Task: estimate the MACE-MPA-0 (machine-learned potential) result for TiCrNb2C4 [C2/m].
Answer: formation energy -0.5 eV/atom

Task: estimate the DFT-LDA result for UAs [P6₃/mmc, no. 194].
Answer: magnetic moment 1.3 μB/atom

Task: estimate the r²SCAN result for Y₅O [R3̄m, no. 166].
Answer: elastic constant C33 114.0 GPa, elastic constant C44 16.41 GPa, Poisson's ratio (Hill average) 0.295, longitudinal speed of sound in a polycrystal 4.249 km/s, transverse speed of sound in a polycrystal 2.290 km/s and elastic Debye temperature 254.6 K

Q: What does DD-r²SCANH give for Sr₂CPNIBr [Pm, no. 6]?
A: The calculated band gap is 4.7 eV.

Task: estimate the r²SCAN result for PbZn₄Se₅ [I4̄m2, no. 119].
Answer: volume 25 Å³/atom

Q: What does r²SCAN give for InGaAl10N10As2 [P1] (+3% uniaxial strain along [100])?
A: The lattice constant a is 6.364 Å, the lattice constant b is 6.557 Å, the lattice constant c is 8.539 Å, the density is 4.071 g/cm³, the mean distance to the nearest neighbour is 1.944 Å and the shortest distance from In to its first shell of neighbours is 2.187 Å.

Q: What does TM give for 1T-NbSe₂?
A: The density of states within about 0.2 eV of the Fermi level is 0.606 states/eV per atom and the mean Fermi velocity is 4.544 10⁵ m/s.

Task: estimate the GGA-PBEsol result for Mo₄TaN₄ [I4/m, no. 87].
Answer: density of states within about 0.2 eV of the Fermi level 0.348 states/eV per atom